First-principles data

Q: What does r2SCAN give for a (001) slab of La$_5$Au$_2$Bi$_3$Sb$_2$ (lanthanum gold bismuth antimonide) (No. 139)?
A: The adsorption energy of the undissociated H$_2$ molecule with the r²SCAN meta-GGA is -0.12 eV.

Task: estimate the r2SCAN result for a (111) slab of ThTiN$_2$ (thorium titanium nitride) (No. 62).
Answer: work function 2.54 eV